First-principles data

[r2SCAN molecular dynamics] rearranged form of amorphous SiO2 with F, one impact of a neutral 25 eV Ar atom, incident along the normal, aimed at a point 0.1 Å from the highest atom, which is F, on a line that passes 0.10 Å from F 0.8 Å above the top and 1.02 Å from Si 0.4 Å below the top, slab at 0 K, depths below the host's highest atom, negative above it (remark: the total energy wasn't well conserved; one trajectory, not a mean; a learned potential made the glass): kinetic energy (KE) of the bombarding particle after 1.2 fs = 25.00 eV, kinetic energy (KE) of the bombarding particle after 7.1 fs = 24.85 eV, kinetic energy (KE) of the bombarding particle after 13.1 fs = 22.76 eV, kinetic energy (KE) of the bombarding particle after 20 fs = 10.24 eV, kinetic energy (KE) of the bombarding particle after 41.5 fs = 0.71 eV, kinetic energy (KE) of the bombarding particle after 74.8 fs = 0.69 eV
[r2SCAN+rVV10] clean RuO2(110) with adsorbed BCl3, coverage 0.85 per nm², intact (remark: this method missed its lab check; the slab's magnetism is unchecked; the slab's magnetism is probably much exaggerated; at best metastable, as a reacted form is lower in r2SCAN+rVV10): E_ads (negative for stable adsorption) = -1.71 eV
[r2SCAN+rVV10] amorphous phase of CaMgSi2O6, one triplet O2 molecule, at one cell's lowest site, centred 2.03 Å from the nearest atom of the undisturbed glass, closest contact O to O 2.62 Å, at rest (remark: a learned potential made the glass; bonds of the glass change; the search can miss sites where the gas takes an electron or reacts): net molecular charge (Bader) = -0.07 e, guest-to-free-molecule spin moment ratio = 0.97, length of the intramolecular bond (r_intra) = 1.230 Å, maximum displacement magnitude among the glass matrix atoms = 0.75 Å, strain energy stored in the glass = 0.26 eV
[DFT-r2SCAN] hafnon (HfSiO4), Pd_i diffusion, path: the lowest for long-range travel along one line, charge +2 (remark: not checked against measurements): activation energy for migration under hydrostatic strain, volume change -1.5% = 0.885 eV, activation energy for migration under hydrostatic strain, volume change +1.5% = 0.875 eV, migration barrier Em (ε_biaxial = -2%, (001) plane) = 0.948 eV, migration barrier Em (ε_biaxial = +2%, (001) plane) = 0.807 eV, diffusion barrier for the most favourable orientation under uniaxial [100] loading, strain -1% = 0.912 eV, diffusion barrier for the most favourable orientation under uniaxial [100] loading, strain +1% = 0.877 eV